First-principles data

According to a mean-field microkinetic model on RPBE//rev-vdW-DF2 (worse than guessing on published processes), AB-type thermal ALD of Ru on the Ru(0001) surface (A = Ru(cymene)(TMM), B = O2) (doses: 10 Pa for 2 s then 100 Pa for 10 s, with 5 s purges, cymene: p-cymene, tmm: trimethylenemethane) (remark: this model missed its lab check; the model has no sink for the precursor's carbon, so any that stays limits growth; no growth of Ru, with solid RuO2 favoured; that may be false, as this functional puts deposition too far uphill) has a net Ru GPC at 100 °C of 0.00 atoms/nm², a net Ru GPC at 200 °C of 0.00 atoms/nm² and a net Ru GPC at 300 °C of 0.00 atoms/nm².